| Compound | Symmetry | System | Method | Result |
|---|---|---|---|---|
| TiCoAl | Cmcm, #63 | neutral aluminum vacancy (V_Al), 36-atom supercell, referenced to the pure elements | SevenNet-0 (machine-learned potential) | E_f 2.67 eV |
| RuRh3Al4 | Pmmm | neutral Ru-on-Rh antisite (site 1 of 2), 32-atom cell | r²SCAN | mean density of states in a window of roughly ±0.4 eV centred on E_F 0.218 states/eV per atom |